Simulation summary

SrZrO3 in Cmcm was studied in DFT-HSE06, where its calculated smallest direct gap equals 5.094 eV.
thionyl chloride in P2₁/m was studied in PBEsol+D3, where its calculated smallest direct gap equals 3.542 eV.